With r2SCAN meta-GGA, we obtain for rhombohedral Li2RuNbO6 (space group R3) a largest hopping integral in the frontier d bands of 0.138 eV, an energy spread of the frontier d-orbital levels of 0.07 eV, a W (frontier d-orbital bandwidth) of 1.07 eV and a dimensionality of the strong-hopping network of 3.

With r2SCAN meta-GGA, we obtain for trigonal Na3Nb2Se6 (space group P-31m) a largest hopping integral in the frontier d bands of 0.235 eV, an energy spread of the frontier d-orbital levels of 0.11 eV, a W (frontier d-orbital bandwidth) of 1.29 eV and a dimensionality of the strong-hopping network of 2.

With r2SCAN meta-GGA, we obtain for rhombohedral LiMoO3 (space group R3c) a largest hopping integral in the frontier d bands of 0.426 eV, an energy spread of the frontier d-orbital levels of 0.20 eV, a W (frontier d-orbital bandwidth) of 3.34 eV and a dimensionality of the strong-hopping network of 3.